LAK run on ordered Mg₀.₂₅Cd₀.₁₂₅Zn₀.₆₂₅O (space group Cm), -1% (001) biaxial strain finished: theoretical band gap = 1.5 eV
SevenNet-0 (machine-learned potential) run on Pb₂SnTiO₆ (space group Amm2) finished: wavenumber of the lowest-lying optical phonon at the Brillouin zone centre (negative if imaginary) = 47.21 1/cm
DFT (LDA) run on ordered Ta₀.₅Nb₀.₅P (space group Imm2) finished: volume = 15 Å³ per atom
DFT (LDA) run on In₃Al₂N₄Sb (space group Cm) (remark: doubtful: it includes the strain energy of another functional's geometry) finished: ΔE_f = -0.5 eV per atom
PBE0 run on LiBr (space group F-43m) finished: theoretical band gap = 6.9 eV; vs observed: LiBr (rock salt, Fm-3m): band gap 7.6 eV (mostly low-temperature values)
MACE-MPA-0 (machine-learned potential) run on WSSe, 2D sheet, biaxially strained in plane by -0.75% finished: elastic strain energy = 1.529 meV per atom, average in-plane stress (tensile positive) = -1.087 N/m
PBE+D3(BJ) run on ordered Cd₀.₅Zn₀.₅SnO₃ (space group R3) finished: harmonic mean of the directional hole effective masses = 2.525 m_0
DFT-PBE run on mawbyite (H₂PbFe₂As₂O₁₀), under biaxial strain of -3% in the (100) plane, other dimensions fixed finished: spin polarisation near the Fermi level = -20.28 %, highest spin magnetic moment among all atomic sites = 3.713 Bohr magnetons, mean in-plane stress (negative in compression) = -6.855 GPa